DFT results

crystal	space group	system	theory	calculated band gap [eV]	measured
LiCdSb	#186	-	DFT-HSE06	0.67	-
BaAgSeF	#129	-	DFT-r2SCAN	1.75	-
chalcopyrite ZnSnP2	I-42d	-	CAM-B3LYP+SOC	4.05	band gap 1.45 eV (chalcopyrite)
Cu2CdSnSTe3	Cm	-	DFT-HSE06	0.78	-
AlGeTe₃	#162	-	DFT-HSE06	1.64	-
Al₃BN₄	#160	-	DFT-PBEsol	2.94	-
Ga₅PAs₃Sb	#160	in the In₅PAs₃Sb lattice	DFT-HSE06	0.00	-
V₃IrRh₂	#12	-	DFT-HSE06	0.00	-
Ti₃P₄	#62	-	DFT (LDA)	0.00	-
zincblende CdS	#216	-2% strain applied along the [001] axis	AM05	1.03	unstrained CdS (sphalerite, F-43m): band gap 2.42 eV (298 K)
AgCuZn₂	#25	-	DFT-HSE06	0.00	-
YSO	#64	in the LaSO lattice	HISS	2.61	-